G-phase Ti6Ni16Ge7 | DFT-r2SCAN | B_0: 197 GPa